{"formula": "dissociative electron capture by gaseous InBr2 to give InBr + Br⁻", "xc": "r²SCAN-D4//ωB97X-D3(BJ)", "remark": "not checked against measurements", "thermochemical reaction threshold ΔE(0 K) [eV]": -1.66}